CsPt₂Se₃ [R-3m, rhombohedral], H interstitial; the study of a defect (r²SCAN+rVV10, against HSE06's band edges); ΔHf of the defect at EF = E_VBM + Eg/2 in its most favorable growth limit: 1.40 eV; ΔE_form(H_i, q = +1) at the VBM: 0.52 eV
K₂La(NO₃)₅·2H₂O [Fdd2, orthorhombic], (131) slab; r²SCAN; surface energy σ: 0.2 J/m2
CeMgZr3N6 [P21/m], (10-1) surface; r²SCAN; surface energy σ: 1.6 J/m2
Sc₈Hf₆N₉ [R-3m, rhombohedral]; r²SCAN; B0: 172 GPa
CoSbSe [Pmn21], (101) surface; r²SCAN (remark: on the Sb side of (101), next to Co and Sb); Ea(H₂(g) dissociative adsorption, r2SCAN): 0.73 eV; kinetic barrier to dissociation of surface-bound H₂ with the r2SCAN meta-GGA: 0.97 eV; ETS(H₂ dissociation, r²SCAN): 0.73 eV; r2SCAN energy of H₂ fragments coadsorbed on neighboring sites: 0.19 eV
Ba₂₄ThZr₂RuO₃₂ [P4/mmm, tetragonal]; HSE06; computed band gap: 2.6 eV
Mo₃Ga₂N₂ [P-6m2, hexagonal]; r²SCAN; ρ_calc: 8.58 g cm⁻³; energy relative to competing phases: 105 meV atom⁻¹; cohesive energy (E_coh): 4.92 eV/atom; Fermi-level density of states: 0.59 per eV per atom
Ta6V13WS38 [P-3]; r²SCAN; shear modulus: 31 GPa; modulus of elasticity in tension: 75 GPa